Calculated properties

a Si dangling bond (backed by two Ge and one O) with added CH3 near the interface of HfO2/SiO2 on Si0.75Ge0.25(001) strained to Si, 0.4 Å into the Si0.75Ge0.25 from interface 4, the lower (001) face of Si0.75Ge0.25 against SiO2 | HSE06 hybrid DFT (remark: one site in one model; the site was built around H, so may be tight; a lower structure may be missing; not checked against measurements) | passivation reaction energy (negative if exothermic) exchanging atoms with graphite and H2 molecules (Fermi level at mid-gap of Si0.75Ge0.25) -2.35 eV | passivation reaction energy (negative if exothermic) from CH4, releasing 1/2 H2 (Fermi level at mid-gap of Si0.75Ge0.25) -0.97 eV